Simulation summary

CsTa3MoSi8N16 in Pmm2, (010) surface by r2SCAN meta-GGA -> E_vac − EF 0.88 eV
Er2RhSi3 (011) in Fddd by r2SCAN+rVV10 -> E_vac − EF 3.83 eV
Hf2ZrOs3Ir3Al3 (11-20) in P3m1 by r2SCAN meta-GGA -> E_vac − EF 4.50 eV
Sc2Hf2ZrSi3 (001) in Cmcm by r2SCAN meta-GGA -> E_vac − EF 3.26 eV